DFT results

m-HfO₂(001) on a-SiO₂, O vacancy with 2 Al in place of 2 Hf beside it (charge -2; 1.3 Å into the monoclinic HfO2 from the interface; nearest its centre are Al at 1.2 Å, Al at 1.6 Å and O at 2.4 Å) in a stack by PBEsol on HSE06 geometries (remark: atoms' shifts narrowly missed their lab check; one small model of the interface; includes a wider rearrangement of the stack) -> defect-induced Hf 4f BE shift in the initial-state approximation (one atom, 4.7 Å from the defect center) -0.45 eV
Ti₃AlC(001)/a-HfO₂/Ti₃AlC(001) stack, La on Hf's site (2.7 Å into the amorphous HfO2 from the electrode's outer plane; nearest its centre are La at 0.0 Å, O at 2.3 Å and O at 2.3 Å) in a stack by PBEsol on r²SCAN geometries (remark: atoms' shifts narrowly missed their lab check; one small model of the interface; the stack's own moments are left out) -> defect-induced Hf 4f core-level binding energy shift (initial-state approximation, single atom at 3.6 Å from the defect centre, highest-valued of 3 groups there) 0.00 eV, defect-induced O 1s BE shift in the initial-state approximation (one atom, 3.6 Å from the defect center) -0.03 eV, defect-induced Ti 2p BE shift in the initial-state approximation (one atom, 3.6 Å from the defect center) 0.07 eV